SnGeSe2 (P21/c) by r2SCAN+rVV10 => electron effective mass 0.30 m_e
Sc4SeS3 (Pm-3m) by DFT-r2SCAN => electronic DOS in a window of about ±0.4 eV centered on the Fermi energy 0.570 states/eV per atom
cerium tin sulfide CeSn3S8 (Pm-3m) by HSE12s => theoretical energy band gap 0.00 eV
Ag2PO4 (I4/mmm), neutral interstitial H atom, simulation box of 28 atoms by DFT-r2SCAN => largest host-atom relaxation distance 1.919 Å
TaPd intermetallic (P4/mmm) by WC => lowest Γ-point phonon frequency excluding acoustic modes (imaginary reported as negative) 127.4 cm^-1
CuBO2 (I-42d), In atom occupying a B lattice site, 1 out of 10 by DD-RSH-CAM => theoretical largest energy gap near the Fermi level 3.872 eV, theoretical ε(lowest unoccupied) − ε(highest occupied) 3.872 eV
Au3Ag intermetallic (I4/mmm), (100) facet, d_slab = 4.1 Å by HISS => electronic DOS in a window of about ±0.2 eV centered on the Fermi energy 0.212 states/eV per atom
TiIrCuAl6 intermetallic (P4mm), neutral antisite Ti on the Ir sublattice, simulation box of 36 atoms by BLYP => electronic DOS in a window of about ±0.4 eV centered on the Fermi energy 0.483 states/eV per atom
tantalum chromium tungsten nitride Ta2CrWN2 (P4mm) by DFT (LDA) => average volume per atom 11.4 Å3/atom
Zr5Cu2Al intermetallic (I4/mmm) by DFT-HSE06 => theoretical energy band gap 0.00 eV
HfTa2Nb2 (R-3m), (0001) surface, 9.5 Å film by BEEF-vdW (remark: doubtful: it includes the strain energy of another functional's geometry) => surface energy σ 2.67 J m⁻²
CsK4H5 (C2/m) by DFT-HSE06 => theoretical energy band gap 3.91 eV